Calculated properties

Formula; Symmetry; Case; Theory; Remark; Result
4H-SiC; P63mc; Fe on Si's site, on the hexagonal site of Si, net spin 4 μB at charge 0 and 5 μB at charge -1; DD-r2SCAN; "from an extrapolated curve; such barriers missed their lab check, and real ones can be far lower"; classical capture barrier from the configuration-coordinate curves (hole capture at charge -1) 0.56 eV
ordered Hf0.5Zr0.5O2; Pc, no. 7; vacancy–Y defect pair (Va_O–Y_Zr), at an O site coordinated by 1 Hf and 2 Zr (mean distance 2.11 Å), magnetic moment 1 μB in charge state -2 and 0 μB in charge state -3; HISS; "one charge is never the lowest (negative U); the pair isn't bound at some charges; such barriers missed their lab check, and real ones can be far lower"; "classical capture barrier from the configuration-coordinate curves (electron capture at charge -2) 0.06 eV; Marcus capture barrier (electron capture at charge -2) 0.06 eV"
monoclinic Ga2O3; -; H–vacancy defect pair (H_i–Va_Ga), at the Ga site with 4 O neighbors (average distance 1.84 Å), spin moment 1 μB in the +1 charge state and 2 μB in the 0 charge state, with the +1 charge state in a metastable structure; HISS; "may be a broken-symmetry spin state; one charge is never the lowest (negative U); the spin is unsure; the carrier's state changes on the way, so the curve is extrapolated; from an extrapolated curve; such barriers missed their lab check, and real ones can be far lower"; classical capture barrier from the configuration-coordinate curves (electron capture at charge +1) 0.89 eV
rutile (TiO2); -; Pd-for-Ti substitution (Pd_Ti), total magnetization (μB): 0 for q = 0, 1 for q = -1; r2SCAN; "depends on the cell's size; the host also self-traps holes; such barriers missed their lab check, and real ones can be far lower"; "classical capture barrier from the configuration-coordinate curves (hole capture at charge -1) 0.08 eV; Marcus capture barrier (hole capture at charge -1) 0.10 eV"
α-Al2O3; R-3c, no. 167; As-for-Al substitution (As_Al), total magnetization (μB): 1 for q = -1, 0 for q = -2; DD-r2SCAN; such barriers missed their lab check, and real ones can be far lower; "classical capture barrier from the configuration-coordinate curves (electron capture at charge -1) 0.29 eV; Marcus capture barrier (electron capture at charge -1) 0.15 eV"